DFT results

PtIr in R-3m, (11-20) surface, 8.2 Å film; PET-OMAD-S (machine-learned potential); E$_{surf}$ 2.61 J/m²
InGaPSb in P3m1; hybrid DFT (HSE06); theoretical energy gap 0.66 eV
Ta2WMoS8 in Pmm2, neutral S vacancy (next to 1 Mo and 2 Ta), 24-atom cell; PBE+D3(BJ); DOS near E$_{F}$ (about ±0.4 eV) 0.404 states/eV per atom
hafnia in P$\bar{3}$m1, 2D sheet, 3L; DFT-LDA; ionisation energy 8.16 eV
WSTe in R3m, 2D sheet, 1L nanosheet; HSE06@PBE (remark: doubtful); conduction band minimum below the vacuum level 2.71 eV
YSc$_{2}$N$_{3}$ in Immm, (001) surface plane, thickness t = 4.9 Å; DFT (r2SCAN); E$_{surf}$ 3.50 J/m²
B2 nickel monoaluminide in Pm$\bar{3}$m, (110) surface plane, thickness t = 6.1 Å; DFT (PBE); DOS near E$_{F}$ (about ±0.2 eV) 0.503 states/eV per atom
KLaTi2O6 in I-42m, (100) surface, 5.5 Å film; DFT (r2SCAN); E$_{surf}$ 0.91 J/m²
Zn$_{3}$Pb$_{2}$SiCl$_{18}$, 2D sheet; DFT (PBEsol); average electron effective mass 1.48 m_e
ZrTiN$_{2}$ in R$\bar{3}$m, (11$\bar{2}$0) surface plane, thickness t = 9.4 Å; optB88-vdW; WF 2.63 eV
TiNiGe in Pnma, (100) surface plane, thickness t = 6.1 Å; DFT (PBE) (remark: doubtful: it includes the strain energy of another functional's geometry); E$_{surf}$ 2.32 J/m²
Al$_{2}$NP in P3m1; MACE-MPA-0 (machine-learned potential) (remark: without LO-TO splitting); top zone-centre optical mode 642 cm-1
Zn5Se4Te in I-4m2, (100) surface, 6.2 Å film; DFT (PBE); E$_{surf}$ 0.31 J/m²
FeB-type titanium monosilicide in Pnma, (100) surface plane, thickness t = 16.3 Å; PET-OMAD-S (machine-learned potential); E$_{surf}$ 2.49 J/m²
NaLi$_{3}$TiSe$_{4}$ in P$\bar{4}$3m; DFT-LDA; average electron effective mass 1.59 m_e
tantala in Cmmm, (010) surface plane, thickness t = 19.5 Å; SCAN (remark: doubtful: it includes the strain energy of another functional's geometry); E$_{surf}$ 0.81 J/m²